First-principles data

1. Cl on O's site in amorphous In-Ga-Zn oxide (In:Ga:Zn = 2:3:1): DFT (r2SCAN) (remark: a learned potential made the glass; not checked against measurements; the sites that gave a value needn't be typical) standard deviation over sites of the Fermi level, counted upwards from the conduction band minimum, at which the ion takes two electrons and parts into a neutral O vacancy and a distant ion (charge +1) 0.44 eV
2. chlorine substituting for oxygen in amorphous indium gallium zinc oxide (In:Ga:Zn = 2:1:1): HISS (remark: a learned potential made the glass; not checked against measurements; the sites that gave a value needn't be typical) standard deviation over sites of the Fermi level, counted upwards from the conduction band minimum, at which the ion takes two electrons and parts into a neutral O vacancy and a distant ion (charge +1) 0.22 eV
3. substitutional F on the O site in amorphous Ga-Zn-O (Ga:Zn = 5:1): DD-PBE0 (remark: a learned potential made the glass; not checked against measurements) standard deviation over sites of the Fermi level, counted upwards from the conduction band minimum, at which the ion takes two electrons and parts into a neutral O vacancy and a distant ion (charge +1) 0.31 eV